Simulation summary

Ca5ZnO6 (P-6m2), +1.5% biaxial strain in the (0001) plane / GLLB-SC / calculated smallest direct gap: 4.863 eV
RuPdNi2Ge4 (Pm), -0.75% (001) biaxial strain / GGA-PBE / calculated band gap: 0.00 eV
MgZnSe2 (P3m1), +2.25% uniaxial strain along [0001] / GGA-PBE / calculated smallest direct gap: 1.500 eV
GeWS2Te2 (P3m1) / LDA / volume: 21.2 Å³/atom
MgAg2SnSe4 (C2/m) / PET-OMAD-S (machine-learned potential) / lowest optical phonon at the zone centre (negative if imaginary): 56.90 cm⁻¹
ordered GaP0.5As0.5 (P3m1), P3m1-type order, 17% pairs of dissimilar atoms / r²SCAN / calculated band gap: 1.34 eV; vs observed: GaP0.5As0.5 (alloy, F-43m): band gap 2.05 eV
B3P2N (Cmc21) / SevenNet-l3i5 (machine-learned potential) (remark: doubtful: it relaxed to a cell whose proportions differ from the given one's by over 8%) / shear modulus (Hill average): 106.0 GPa / Young's modulus (Hill average): 265.1 GPa / Poisson's ratio (Hill average): 0.251 / Vickers hardness (empirical estimate): 16.00 GPa / longitudinal speed of sound in a polycrystal: 10.09 km/s / transverse speed of sound in a polycrystal: 5.822 km/s
rutile magnesium fluoride, ε_biax = +1.6% in the (001) plane, all other strains zero / GGA-PBE / energy relative to the unstrained cell: 2.786 meV/atom / mean in-plane stress, positive in tension: 3.084 GPa